compound & symmetry & case & functional & remark & result & measured \\
\hline
hexagonal TiHI & P6_3/mmc & - & SevenNet-0 (machine-learned potential) & - & minimum optical phonon frequency ω_min at the Γ point (imaginary modes negative) -60.07 cm-1 & - \\
ZnGeNAs & P3m1 & - & DFT (PBE) & - & minimum optical phonon frequency ω_min at the Γ point (imaginary modes negative) 29.20 cm-1 & - \\
tetragonal barium nitride BaN2 & I4/mmm & - & PET-OMAD-S (machine-learned potential) & - & minimum optical phonon frequency ω_min at the Γ point (imaginary modes negative) 218.6 cm-1 & - \\
trigonal lithium hydride Li2H & P-3m1 & - & DFT (PBEsol) & - & minimum optical phonon frequency ω_min at the Γ point (imaginary modes negative) 212.7 cm-1 & - \\
tetragonal ZnSiBi2 & P4/mmm & - & DFT (PBEsol) & - & minimum optical phonon frequency ω_min at the Γ point (imaginary modes negative) 37.40 cm-1 & - \\
tetragonal ordered TiPtSi0.5Ge0.5 & P-4m2 & - & DFT (PBEsol) & - & minimum optical phonon frequency ω_min at the Γ point (imaginary modes negative) 112.9 cm-1 & - \\
orthorhombic gold bismuth sulfide AuBiS2 & Amm2 & - & PET-OMat-S (machine-learned potential) & - & minimum optical phonon frequency ω_min at the Γ point (imaginary modes negative) -38.64 cm-1 & - \\
CdSiCS & P3m1 & - & DFT (PBEsol) & - & minimum optical phonon frequency ω_min at the Γ point (imaginary modes negative) 80.08 cm-1 & - \\
tetragonal ordered Ge0.25Si0.75 & P-4m2 & - & PET-OMAD-S (machine-learned potential) & - & minimum optical phonon frequency ω_min at the Γ point (imaginary modes negative) 113.8 cm-1 & - \\
tetragonal ordered Zr0.5Ti0.5O2 & I-4m2 & - & DFT (PBE) & - & minimum optical phonon frequency ω_min at the Γ point (imaginary modes negative) -168.6 cm-1; mean high-frequency relative permittivity 5.591 & - \\
tetragonal ordered In0.4Ga0.6As & I-4m2 & - & DFT-LDA & - & minimum optical phonon frequency ω_min at the Γ point (imaginary modes negative) 44.46 cm-1 & - \\
CuPt-ordered InP0.5As0.5 & R3m & +0.5% uniaxial strain along [0001] & PBE+D3(BJ) & - & minimum optical phonon frequency ω_min at the Γ point (imaginary modes negative) 43.39 cm-1 & - \\
GeBi2Sb2S7 & P3m1 & - & rVV10 & - & minimum optical phonon frequency ω_min at the Γ point (imaginary modes negative) -45.70 cm-1 & - \\
trigonal ordered GaP0.5As0.5 & P3m1 & - & PBEsol+D3 & - & minimum optical phonon frequency ω_min at the Γ point (imaginary modes negative) 58.80 cm-1 & - \\
rhombohedral ordered ZnS0.5Te0.5 & R3m & -0.8% biaxial strain in the (0001) plane & Stillinger-Weber (force field) & - & minimum optical phonon frequency ω_min at the Γ point (imaginary modes negative) 84.73 cm-1 & - \\
CrO3 & Ama2 & +1.5% uniaxial strain along [001] & PBE+D3(BJ) & - & minimum optical phonon frequency ω_min at the Γ point (imaginary modes negative) 68.95 cm-1; mean high-frequency relative permittivity 4.149; n_avg (long-wavelength limit, mean over directions) 2.037 & CrO3 (Ama2): refractive index 1.874 (film, at 564 nm) \\
trigonal NbW3CN3 & P3m1 & - & PET-MAD-S 1.6 (machine-learned potential) & - & minimum optical phonon frequency ω_min at the Γ point (imaginary modes negative) 68.04 cm-1 & - \\
CsCl-type RbBr & Pm-3m & +1.5% uniaxial strain along [110] & DFT (PBEsol) & - & minimum optical phonon frequency ω_min at the Γ point (imaginary modes negative) 68.23 cm-1 & - \\
theta-Al2O3 & - & +3% biaxial strain in the (001) plane, other dimensions held & DFT (PBEsol) & - & minimum optical phonon frequency ω_min at the Γ point (imaginary modes negative) 188.0 cm-1 & - \\
orthorhombic intermetallic TiTa & Cmmm & -0.8% uniaxial strain along [100] & EAM (force field) & - & minimum optical phonon frequency ω_min at the Γ point (imaginary modes negative) 73.00 cm-1 & - \\
orthorhombic magnesium scandium tin oxide MgSc2SnO6 & Imm2 & - & SevenNet-l3i5+D3(BJ) (machine-learned potential) & - & minimum optical phonon frequency ω_min at the Γ point (imaginary modes negative) -83.09 cm-1 & - \\
monoclinic intermetallic CoIrAl5 & Cm & - & MACE-MPA-0 (machine-learned potential) & - & minimum optical phonon frequency ω_min at the Γ point (imaginary modes negative) 75.42 cm-1 & - \\
monoclinic ordered HgS0.25Se0.25Te0.5 & Cm & - & Stillinger-Weber (force field) & - & minimum optical phonon frequency ω_min at the Γ point (imaginary modes negative) 41.70 cm-1 & - \\
Hf5TiN6 & P2/m & - & PET-OMat-S (machine-learned potential) & - & minimum optical phonon frequency ω_min at the Γ point (imaginary modes negative) 102.9 cm-1 & - \\
Ir6GeAs & R-3m & - & PET-OMat-S (machine-learned potential) & - & minimum optical phonon frequency ω_min at the Γ point (imaginary modes negative) -35.29 cm-1 & - \\
hexagonal platinum nitride Pt3N & P6_322 & - & PET-OMat-S (machine-learned potential) & - & minimum optical phonon frequency ω_min at the Γ point (imaginary modes negative) 44.66 cm-1 & - \\
monoclinic ZrSSe & C2/m & - & GFN1-xTB (tight binding) & doubtful: it relaxed to a cell whose proportions differ from the given one's by over 8% & minimum optical phonon frequency ω_min at the Γ point (imaginary modes negative) 51.84 cm-1 & - \\
monoclinic ordered Sr0.5Ca0.5Cd2P2 & C2/m & - & DFT (PBEsol) & - & minimum optical phonon frequency ω_min at the Γ point (imaginary modes negative) 59.01 cm-1 & - \\
trigonal Pb3GeSn2 & P3m1 & - & PET-MAD-S 1.6 (machine-learned potential) & - & minimum optical phonon frequency ω_min at the Γ point (imaginary modes negative) 22.33 cm-1 & - \\
orthorhombic ordered HfSn0.5Ge0.5O4 & Immm & at 10 GPa & r2SCAN meta-GGA & - & minimum optical phonon frequency ω_min at the Γ point (imaginary modes negative) 18.43 cm-1 & - \\
tetragonal Ca5OTe4 & I4/mmm & - & SevenNet-l3i5 (machine-learned potential) & - & minimum optical phonon frequency ω_min at the Γ point (imaginary modes negative) -191.9 cm-1 & - \\
orthorhombic lead tin titanium oxide Pb2SnTiO6 & Pmm2 & - & MACE-MPA-0 (machine-learned potential) & - & minimum optical phonon frequency ω_min at the Γ point (imaginary modes negative) 42.04 cm-1 & - \\